Simulation summary

orthorhombic Ac2AuPd2 (space group No. 65) was studied in r²SCAN, where its lightness (L*) equals 74, its color coordinate a* equals 0.00, its b* value equals 7 and its chroma C* equals 7.
Within r²SCAN, Rh5GaB2 (space group Immm) is found to have a bulk modulus B of 236 GPa.
LaScAu4 (space group P4/mmm) was studied in r²SCAN, where its real relative permittivity (n² − k²) at 633 nm equals -0.95 and its imaginary dielectric function ε2(633 nm) equals 12.
Within r2SCAN+rVV10, trigonal CaCl9Cs3Ge2 (space group No. 164) is found to have a hole effective mass in the ab plane of 0.64 m_e and a hole effective mass along the c axis of 0.58 m_e.
Within r²SCAN, orthorhombic Al5CuIrSr (space group No. 44) is found to have a 5d orbital population per Ir atom (occupied states) of 8.3, a normalized first moment of the occupied Ir 5d projected density of states about EF of -3.27 eV, a 3d orbital population per Cu atom (occupied states) of 9.7, a normalized first moment of the occupied Cu 3d projected density of states about EF of -3.97 eV, a 3p orbital population per Al atom (occupied states) of 2.3 and a normalized first moment of the occupied Al 3p projected density of states about EF of -3.39 eV.
monoclinic CoI4Tl2 (space group No. 11) was studied in r2SCAN+U+rVV10, where its Co-site Vzz equals 1.27 ×10²¹ V/m², its asymmetry parameter η of the Co EFG tensor equals 0.25, its absolute value of eQV_zz/h at the cobalt nucleus equals 12.9 MHz and its maximum cobalt nuclear quadrupole resonance (NQR) frequency equals 2.74 MHz.
Within r²SCAN, monoclinic As2AuIn (space group No. 12) is found to have a stiffness coefficient c44 of 31.9 GPa, a stiffness coefficient c55 of 25.9 GPa, a stiffness coefficient c66 of 31.4 GPa, a stiffness coefficient c15 of 17.4 GPa, a stiffness coefficient c25 of -12.5 GPa and a stiffness coefficient c35 of 1.3 GPa.
Within r²SCAN, BaLa2Zn3 (space group P4/mmm) is found to have a 3d orbital population per Zn atom (occupied states) of 10 and a normalized first moment of the occupied Zn 3d projected density of states about EF of -7.19 eV.
Within r²SCAN, tetragonal GaNi9Sn2 (space group No. 123) is found to have a density of states at the Fermi energy of 0.50 per eV per atom.
monoclinic Au2Ga5Ti4 (space group No. 10) was studied in r²SCAN, where its total magnetic moment per atom equals 0.00 μ_B/atom.
Within r²SCAN, Pu3O4Te (space group P4/mmm) is found to have a saturation magnetization of 1.16 T and a spin polarization at the Fermi level of 100 %.
BaCaNiZn (space group R3m) was studied in r2SCAN+rVV10, where its bare Drude plasma energy equals 2.90 eV, its minimum unscreened plasma energy over polarizations equals 2.71 eV, its first (lowest) plasmon energy equals 7.39 eV, its plasmonic figure of merit −ε′/ε″ at 633 nm equals 0.76, its αs (opaque sample) equals 37 % and its daylight transmission at 10 nm thickness equals 41 %.
monoclinic AgGdO8W2 (space group No. 12) was studied in r2SCAN shifted to the HSE06 gap, where its photon energy at which the direct absorption coefficient reaches 1 μm⁻¹ equals 4.70 eV, its calculated absorption threshold measured from the band-gap energy equals 0.21 eV, its photon energy at which the direct absorption coefficient reaches 10 μm⁻¹ equals 5.17 eV, its α at 589 nm (direct transitions only) equals 0.00 per μm and its ideal PCE at 0.5 μm absorber thickness (direct transitions only) equals 0.0 %.
Within r2SCAN+U, In2VF6 (space group P21/c) is found to have a volume per atom of 17.1 Å³ per atom.
Within r²SCAN, tetragonal InNb4Ru5 (space group No. 123) is found to have an average net Bader charge per Nb atom of 1.19 e, an average net Bader charge per Ru atom of -1.04 e and an average net Bader charge per In atom of 0.44 e.
MgMnTe2 (space group P-4m2) was studied in r2SCAN+rVV10 shifted to the HSE06 gap, where its refractive index in the long-wavelength limit equals 2.37, its electronic dielectric constant equals 5.63, its RI at 589 nm equals 2.54, its birefringence in the long-wavelength limit equals 0.028, its birefringence at 589 nm equals 0.044 and its Vd equals 10.